According to HSE06, rhombohedral O6RhY3 [R-3, no. 148] has a calculated band gap of 3.87 eV.
According to r2SCAN+rVV10, the tetragonal As4BeCdSn2(112) surface [I-42m, no. 121] (remark: may be polar) has a surface energy of 0.93 J/m2.
According to r2SCAN+rVV10, hexagonal CoS6Ta3 [P6322, no. 182] has a largest atomic moment of 2.04 μB, a magnetisation of 0.00 T, a size of the spin polarisation at Fermi level of 0.00 % and a lead of parallel spins over the best other order of -8 meV per magnetic atom.
According to phonons at Γ and the response to a field (r2SCAN+rVV10), rhombohedral Mg2SSe [R-3m, no. 166] (temperature: 900, bands: hse06, carriers: electrons, doping: 19) has a static permittivity, as AMSET was given it of 15.3 and a polar phonon's effective energy of 45 meV.
According to r²SCAN, monoclinic FeGe2Zr2 [C2/m, no. 12] has a largest atomic moment of 2.23 μB, a magnetisation of 0.00 T, a size of the spin polarisation at Fermi level of 0.00 % and a lead of parallel spins over the best other order of -50 meV per magnetic atom.
At the r²SCAN level, the rhombohedral PbSSc2(10-14) surface [R-3m, no. 166] shows a surface energy of 0.57 J/m2.
According to HSE06, Cu2GaBS4 [I-42m] has a calculated band gap of 1.87 eV.
At the HSE06 level, triclinic As8Ba [P-1, no. 2] shows a calculated band gap of 0.93 eV.
At the r2SCAN+rVV10 level, HfRhZn [Cmcm] shows a calculated band gap of 0.00 eV.
At the the Boltzmann equation for a metal (on r2SCAN's electron-phonon coupling, with PBEsol's spin-orbit correction) level, trigonal Mg7Tl2 [P-31m, no. 162] shows a mean free path of electrons at 300 K in r2SCAN, with any correction for spin-orbit coupling of 9.9 nm, a phonon-limited resistivity at 300 K in r2SCAN, with any correction for spin-orbit coupling of 15.95 μΩ cm, a resistivity at 300 K of a square wire 8 nm wide in r2SCAN, with any correction for spin-orbit coupling of 32.8 μΩ cm, a Drude lifetime of the electrons at 300 K of 10.0 fs, a ratio of the highest to the lowest resistivity by direction in r2SCAN, with any correction for spin-orbit coupling of 1.01 and a phonon-limited resistivity at 300 K along the best direction in r2SCAN, with any correction for spin-orbit coupling of 15.79 μΩ cm.
At the r²SCAN level, tetragonal CrGaNi6 [P4/mmm, no. 123] shows a formation energy of -0.13 eV/atom.
According to r2SCAN+rVV10, tetragonal Bi2GaIn [P-4m2, no. 115] has a ratio of the second-greatest to the greatest of the three principal plasma energies of 1, a share of sunlight that a flat surface absorbs of 35 %, a transmittance of daylight through a film 10 nm thick of 12 %, a plasmonic quality −ε1/ε2 at 633 nm of 0.23, a reflectance at 633 nm of 70 % and a contrast of the reflectance between polarisations at 633 nm of 2 points.
At the r²SCAN level, the tetragonal AcHg2O(001) surface [P4/nmm, no. 129] shows a work function of 3.62 eV.
According to r²SCAN, triclinic Ba5Mo2N7 [P-1, no. 2] has an electronic permittivity of 5.91, a lowest optical vibration at Γ of 56 cm⁻¹, a highest vibration at Γ, with the longitudinal shift of 842 cm⁻¹, a lowest polar vibration of 60 cm⁻¹ and a static birefringence of 0.651.
According to Boltzmann equation in r2SCAN+rVV10, monoclinic Cs2GeSe3 [C2/m, no. 12] has a share of the lattice thermal conductivity that is tunnelling between modes at 300 K by the Boltzmann equation in r2SCAN of 24.63 %, a ratio of the best direction's lattice thermal conductivity to the worst's at 300 K by the Boltzmann equation in r2SCAN of 2.34, a lattice thermal conductivity in its worst direction at 300 K by the Boltzmann equation in r2SCAN of 0.27 W/(m K), a mean width of the phonons, as a share of their frequency, at 300 K by the Boltzmann equation in r2SCAN of 6.46 % and a mean lattice thermal conductivity at 300 K by the Boltzmann equation in r2SCAN of 0.45 W/(m K).
At the r2SCAN+U level, CaCrSi4O10 [P4/ncc] shows a bulk modulus of 107 GPa.